crystal	symmetry	functional	remark	energy of mixing from Cs2Ba2AsSb and Rb2Ba2AsSb in the P4mm structure [meV/atom]
Cs3RbBa4As2Sb2	I4mm	hybrid DFT (HSE06)	-	0.054
tetragonal CsRbBa2AsSb	P4mm, tetragonal	vdW-DF3-opt2	doubtful: it includes the strain energy of another functional's geometry	0.724